TASK predicts that magnesium on the gallium site with added hydrogen near the interface of a-HfO₂ on a-InGa₃Zn₂O₈ (2.9 Å deep in a-InGa₃Zn₂O₈, measured from interface 1) (remark: one site in one model; a metastable level in HSE06; involves a charge at which the stack's own anions bond to each other; its depth differs with its charge; the same calculation in HSE06 missed its lab check) has an Et − Ev (+2/+1), a-InGa₃Zn₂O₈ of 0.01 eV.